Simulation summary

[GLLB-SC] PtK2C2 [P-3m1, No. 164] (remark: doubtful: the differences between the cells may be largely numerical noise or rounding): hole eff. mass (directional harmonic avg.) = 0.599 m_0